First-principles data

Task: estimate the transition-state theory on r2SCAN+rVV10 result for tricarbonyl(trimethylenemethane)ruthenium adsorbed on a full inhibitor layer of dichlorodimethylsilane (bound by SiMe2Cl2 → SiC2H6Cl* + Cl*; 1.7 per nm²) on bare TiN(100) (1.78 nm² cell, gas at 10 Pa) (remark: not checked against measurements; its electronic state is in doubt; with estimated vibrations).
Answer: log10 of the equilibrium fractional coverage by the intact molecule, ignoring reactions (250 °C) -3.2

Task: estimate the transition-state theory on rev-vdW-DF2//r2SCAN+rVV10 result for tricarbonyl(1,3-cyclohexadiene)ruthenium adsorbed on a full inhibitor layer of acetylacetone (enol) (bound by Hacac → C5H7O2* + ½ H2; 2.7 per nm²) on Cu (111), bare (in-plane cell area 1.48 nm², pressure of the gas 10 Pa) (remark: not checked against measurements; the inhibitors move aside, over an unknown barrier; with estimated vibrations).
Answer: log10 of the equilibrium fractional coverage by the intact molecule, ignoring reactions (250 °C) -13.5

Task: estimate the transition-state theory on r2SCAN+rVV10 result for tris(dimethylamino)silane adsorbed on a full inhibitor layer of butanethiol (bound by BuSH → C4H9S* + ½ H2; 6.1 per nm²) on bare W(110) (1.48 nm² cell, gas at 10 Pa) (remark: not checked against measurements; with estimated vibrations).
Answer: log10 of the equilibrium fractional coverage by the intact molecule, ignoring reactions (250 °C) -10.8

Q: What does transition-state theory on rev-vdW-DF2//r2SCAN+rVV10 give for tetrakis(dimethylamido)hafnium adsorbed on a full inhibitor layer of butyl(dimethylamino)dimethylsilane (bound by SiMe2(nBu)(NMe2) + H* → SiC6H15* + C2H7N; 2.5 per nm²) on amorphous HfO2 surface with an OH density of 6.7 nm⁻² (in-plane cell area 1.19 nm², pressure of the gas 10 Pa) (remark: not checked against measurements; one patch of a glass that a learned potential made; with estimated vibrations)?
A: The log10 of the equilibrium fractional coverage by the intact molecule, ignoring reactions (250 °C) is -9.4.

Q: What does transition-state theory on ωB97M-V//r2SCAN+rVV10 give for H2O adsorbed on a full inhibitor layer of octylphosphonic acid (bound by OctPO3H2 + OH* → PC8H18O3* + H2O; 4.1 per nm²) on amorphous SiO2 surface with an OH density of 4.1 nm⁻² (in-plane cell area 1.45 nm², pressure of the gas 10 Pa) (remark: r2SCAN+rVV10 missed its lab check on layers' densities and losses; one patch of a glass that a learned potential made; the reference surface relaxed to a lower form; the slab has a lower form)?
A: The log10 of the equilibrium fractional coverage by the intact molecule, ignoring reactions (250 °C) is -5.2.

Task: estimate the transition-state theory on optB88-vdW//r2SCAN+rVV10 result for hydridodimethylaluminium adsorbed on Ru (0001), bare (in-plane cell area 1.01 nm², pressure of the gas 10 Pa) (remark: not checked against measurements).
Answer: log10 of the equilibrium fractional coverage by the intact molecule, ignoring reactions (250 °C) 0.0